crystal & system & method & remark & QTAIM charge of the attacked Hf center [e] & QTAIM charge of the leaving O atom [e] & q_Bader(S of the molecule) [e] & transferred-H Bader charge [e] \\
\hline
amorphous HfSiO4 network & reaction Hf-O + H2S → Hf-SH + H-O of one molecule with one Hf-O bond, at one 2 Å bond picked for a low transition state, with the attacked Hf bonded to 6 O, and the leaving O to 1 Si and 1 Hf at an angle of 164° to the bond, in the product & r²SCAN+rVV10 & a learned potential made the glass; other bonds change too; the attacked bond doesn't fully break & 2.62 & -1.46 & -0.53 & 0.65 \\